Computed values

compound & functional & remark & migration barrier of the Ru vacancy (along [1-100]) [eV] & migration barrier of the Ru vacancy (along [11-2-2]) [eV] & migration barrier of the Ru self-interstitial (along [1-100]) [eV] & migration barrier of the Ru self-interstitial (along [11-2-2]) [eV] \\
\hline
grain boundary self-diffusion along the (11$\bar{2}$3)[1$\bar{1}$00] symmetric tilt boundary in hcp Ru & GGA-PBEsol & the same calculation in r2SCAN missed its lab check & 1.06 & 1.13 & 0.72 & 0.72 \\